Simulation summary

| Formula | Symmetry | Theory | Remark | Computed VBM–CBM gap [eV] |
|---|---|---|---|---|
| Si4Ge3C | P-43m, #215 | HSE | doubtful | 0.27 |